First-principles data

Task: estimate the r2SCAN ΔSCF on r2SCAN+rVV10 geometries result for a surface O atom (bonded to Si, and to Si of the adsorbate; 0.4 Å below the adsorbate-free surface's top heavy atom) beside the adsorbed product of the step O-SiMe3* + H → O-SiMe2(CH2)* + H2 (earlier: SiMe3(NMe2) binds at O-H and loses NMe2 as HNMe2) on hydroxylated α-cristobalite SiO2(101) (single silanols, 4.9 OH/nm²) (areal coverage of 0.61 per square nanometer) (remark: its lab check passed, but had no case like this; the product may have lower forms).
Answer: O 1s core ionization energy (relative to the vacuum level of the surface with no adsorbate, calibrated using one experimental peak) 537.49 eV, oxygen 1s core-electron binding energy shift (ΔCEBE) from the same level in the substrate -0.48 eV, O 1s XPS shift due to initial-state effects, measured from the substrate's own peak -0.36 eV and final-state component of the O 1s CLS (referenced to the substrate line) -0.12 eV